Computed values

LDA run on Cr1 Rh2 in Cmcm, (010) facet, slab thickness = 13.7 Å finished: E_vac − E_F = 5.36 eV
PBEsol run on Co3 Si1 in Fm-3m, neutral Si-on-Co antisite (next to 4 Co and 4 Si), supercell size: 32 atoms, chemical potential limit: Co-rich finished: E_form = 1.70 eV
rev-vdW-DF2 run on Mo1 Pt2 S12 Sn2 W1 in C2 finished: volume per atom = 21.1 A^3/atom
r2SCAN run on Bi1 C2 Sc4 in R-3m, Cd substituting for Bi, substituted fraction x = 1/4 finished: cell parameter a = 3.379 Å, c = 39.30 Å, doped-site bond distance d_avg, averaged over the 12 nearest neighbours = 3.272 Å, relative change in mean atomic volume = -0.421 %